DFT results

Q: What does DFT (r2SCAN) give for rhombohedral Na₂TaBiO₆ [R3] (+1.6% biaxial strain in the (10-10) plane)?
A: The lowest optical-branch frequency at the BZ center (negative for an imaginary mode) is 79.34 cm-1, the ε∞ (isotropic average) is 5.254 and the n∞ (orientational average) is 2.292.

Q: What does DFT (r2SCAN) give for rhombohedral BaSnTe₂ [R3̄m]?
A: The lowest optical-branch frequency at the BZ center (negative for an imaginary mode) is 37.20 cm-1.

Task: estimate the DFT-PBEsol result for VPd2 [Immm] (-2.4% uniaxial strain along [001], other dimensions held).
Answer: lowest optical-branch frequency at the BZ center (negative for an imaginary mode) 147.2 cm-1

Task: estimate the PET-OMat-S (machine-learned potential) result for tetragonal LiZn₂ScSe₄ [I4̄2m] (at 1.5 GPa).
Answer: lowest optical-branch frequency at the BZ center (negative for an imaginary mode) 63.42 cm-1